Calculations on Mn5Ir [P-62m] with OFR2 yield a density of states within about 0.2 eV of the Fermi energy of 1.143 states/eV per atom.

With r²SCAN, we obtain for the (100) surface of MgLaAgSi2 [I-4m2] (6.4 Å film) (remark: doubtful) a density of states within about 0.2 eV of the Fermi energy of 0.558 states/eV per atom.

With AM05, we obtain for Rh3Ga [Pm-3m] a density of states within about 0.2 eV of the Fermi energy of 1.169 states/eV per atom and a Fermi velocity averaged over the Fermi surface of 2.898 10⁵ m/s.

With LDA, we obtain for Ni2KSb2P2 (100) [#71] (12.6 Å thick film) a density of states within about 0.2 eV of the Fermi energy of 0.530 states/eV per atom.

Calculations on Hf2Y2N3 (001) [#12] (10.9 Å thick film) with HSE yield a density of states within about 0.2 eV of the Fermi energy of 0.352 states/eV per atom.

With r²SCAN, we obtain for PdIrGe (100) [#129] (3.8 Å thick film) a density of states within about 0.2 eV of the Fermi energy of 0.915 states/eV per atom.

With HSE03, we obtain for a (110) film of Ba2ZnIn (about 14 Å thick) a density of states within about 0.2 eV of the Fermi energy of 0.789 states/eV per atom.

With optB88-vdW, we obtain for a (100) film of LaPtRhGe2 (about 8 Å thick (on the ordered crystal's own axes), with Ni for the outermost Pt) a density of states within about 0.2 eV of the Fermi energy of 0.673 states/eV per atom.